Computed values

We ran HISS on a neutral Ir vacancy (8-fold site) in In4RhIr3 (No. 139) (calculated in a cell of 32 atoms) and found that its density of states N(E) averaged over approximately E_F ± 0.4 eV is 0.324 states/eV per atom. We ran GGA-PBEsol on Ni substituting for Co (site 4 of 5) in Co5Pt7 (Cm) (1 in 15) and found that its density of states N(E) averaged over approximately E_F ± 0.4 eV is 1.129 states/eV per atom, its electron spin polarization in an energy window around E_F is -41.42 %, its net spin magnetisation per cell is 32.4 μ_B and its maximum atom-resolved spin moment is 1.893 μ_B. When neutral Ti on the Al site in Al3PtTi2 (No. 194) (calculated in a cell of 36 atoms) is calculated with GGA-PBEsol, the density of states N(E) averaged over approximately E_F ± 0.4 eV is 0.955 states/eV per atom, the electron spin polarization in an energy window around E_F is -2.69 % and the maximum atom-resolved spin moment is 0.235 μ_B. We ran r²SCAN on La8P4SeS2 (C2/m) and found that its density of states N(E) averaged over approximately E_F ± 0.4 eV is 0.546 states/eV per atom, its arithmetic mean of the Voigt and Reuss shear moduli is 39.92 GPa, its Hill Young's modulus E_H is 100.5 GPa, its excess enthalpy over a mechanical mixture of C2/m La8P4S3 and C2/m La8P4Se3 is -0.753 meV/atom, its Poisson's ratio (Voigt–Reuss–Hill average) is 0.258 and its longitudinal sound speed in the polycrystalline material is 4.811 km/s. When neutral Ge on the Ga site in GaCa5Ge2 (No. 140) (calculated in a cell of 32 atoms) is calculated with HISS (remark: doubtful: the average over energy may be far from the value at the Fermi level itself, and can even change the other way), the density of states N(E) averaged over approximately E_F ± 0.4 eV is 0.417 states/eV per atom. We ran SOGGA on Sn2Ge3 (No. 8) and found that its density of states N(E) averaged over approximately E_F ± 0.4 eV is 0.076 states/eV per atom. We ran TASK on a neutral Bi-on-In antisite (4-fold site) in Au2In2SnBi (R3m) (24-atom cell) and found that its density of states N(E) averaged over approximately E_F ± 0.4 eV is 0.356 states/eV per atom. We ran GGA-PBEsol on Sr2Rh5Ge4 (Fmmm) and found that its density of states N(E) averaged over approximately E_F ± 0.4 eV is 0.389 states/eV per atom. We ran HSEsol on Ta2W5MoN8 (P1) and found that its density of states N(E) averaged over approximately E_F ± 0.4 eV is 0.337 states/eV per atom. We ran HISS on PdAu4In2 (Cmmm) and found that its density of states N(E) averaged over approximately E_F ± 0.4 eV is 0.293 states/eV per atom. When a Zr-for-Ta substitution in TaTi7C4 (No. 160) (1 of 4 replaced) is calculated with r²SCAN+rVV10, the density of states N(E) averaged over approximately E_F ± 0.4 eV is 0.514 states/eV per atom. We ran HSE on MoW3Ta2N6 (No. 156) and found that its density of states N(E) averaged over approximately E_F ± 0.4 eV is 0.483 states/eV per atom. We ran HSE on HfMoAs (P31m) and found that its density of states N(E) averaged over approximately E_F ± 0.4 eV is 0.298 states/eV per atom. When Co substituting for Fe in cubic perovskite SrFeO3 (Pm-3m) (1 in 8) is calculated with r²SCAN+rVV10 (remark: doubtful: the run may have ended in a false, metastable or unconverged electronic or spin state), the density of states N(E) averaged over approximately E_F ± 0.4 eV is 0.206 states/eV per atom, the electron spin polarization in an energy window around E_F is -24.38 %, the net spin magnetisation per cell is 27.8 μ_B and the maximum atom-resolved spin moment is 3.270 μ_B. We ran r²SCAN+rVV10 on an Al-for-Ge substitution in NiFe3Zr3Ge2 (No. 157) (1 of 6 replaced) and found that its density of states N(E) averaged over approximately E_F ± 0.4 eV is 0.659 states/eV per atom, its electron spin polarization in an energy window around E_F is -26.30 %, its net spin magnetisation per cell is 21.68 μ_B and its maximum atom-resolved spin moment is 2.851 μ_B. When a neutral Zr vacancy (3-fold site) in Zr3C2S (No. 194) (calculated in a cell of 48 atoms) is calculated with revTPSS, the density of states N(E) averaged over approximately E_F ± 0.4 eV is 0.209 states/eV per atom.